Task: estimate the TASK on r2SCAN geometries result for Zn-substituted Ge (Fd-3m, dopant site fraction 3.12%, dopant density 1.4×10²¹ cm⁻³) (periodically repeated neutral dopants, lattice constants fixed at the undoped r2SCAN values, no SOC, L-point conduction band edge) (remark: not checked against measurements).
Answer: Fermi level below the valence band edge (undoped host with as many holes in jellium) 0.791 eV